Calculated properties

compound & symmetry & case & functional & remark & result \\
\hline
Y₄ON(001) surface & P2₁/m & - & PET-MAD, on structures that it relaxed and DFT didn't & on the first side of (001), next to Y & dissociation barrier of adsorbed NH₃ (MLIP, on MLIP-relaxed structures) 0.66 eV; MLIP transition-state energy for NH₃ dissociation on MLIP-relaxed structures -0.36 eV; dissociative adsorption energy of NH₃ with fragments on neighboring sites, relaxed and evaluated with a machine-learned potential -2.88 eV \\
Zr4N5H & I4 & (130) surface & PET-MAD, on structures that it relaxed and DFT didn't & on (130), N next to Zr, H to N and Zr & dissociation barrier of adsorbed NH₃ (MLIP, on MLIP-relaxed structures) 0.43 eV; MLIP transition-state energy for NH₃ dissociation on MLIP-relaxed structures -0.66 eV \\